Computed values

According to TASK, a Ga-site vacancy close to the interface of Si3N4 on the polar Al0.25Ga0.75N faces (3.2 Å deep in Al0.25Ga0.75N, measured from interface 1 (metal-polar (0001) face of Al0.25Ga0.75N against Si3N4), 4 N neighbours) (remark: one site in one model; the defect moves or rebonds away from this site; the same calculation in HSE06 missed its lab check) has a transition level above valence band of Al0.25Ga0.75N (+3/0) of 0.24 eV.